First-principles data

Calculations on NiCl₂ surface species on a NiAl(100) slab with aluminum termination with RPBE//rev-vdW-DF2 (remark: the same calculation in rev-vdW-DF2 missed its lab check on binding energies) yield a harmonic free energy of adsorption at 10 Pa (200 °C) of -3.13 eV, a harmonic free energy of adsorption at 10 Pa (300 °C) of -2.86 eV and a harmonic free energy of adsorption at 10 Pa (400 °C) of -2.60 eV.

With optB88-vdW//rev-vdW-DF2, we obtain for atomic I adsorbed on Al-terminated Ni2Al3(10-11) (remark: the same calculation in rev-vdW-DF2 missed its lab check on binding energies) a harmonic free energy of adsorption at 10 Pa (200 °C) of -2.39 eV, a harmonic free energy of adsorption at 10 Pa (300 °C) of -2.18 eV and a harmonic free energy of adsorption at 10 Pa (400 °C) of -1.98 eV.

With RPBE//rev-vdW-DF2, we obtain for Al(N(CH₃)₂)2F on Al-terminated D0_23 ZrAl₃(110) (remark: the same calculation in rev-vdW-DF2 missed its lab check on binding energies) a harmonic free energy of adsorption at 10 Pa (200 °C) of -0.13 eV, a harmonic free energy of adsorption at 10 Pa (300 °C) of 0.19 eV and a harmonic free energy of adsorption at 10 Pa (400 °C) of 0.51 eV.

With optB88-vdW//rev-vdW-DF2, we obtain for CF₄* on Pt(111) (remark: the same calculation in rev-vdW-DF2 missed its lab check on binding energies) a harmonic free energy of adsorption at 10 Pa (200 °C) of 0.81 eV, a harmonic free energy of adsorption at 10 Pa (300 °C) of 1.01 eV and a harmonic free energy of adsorption at 10 Pa (400 °C) of 1.21 eV.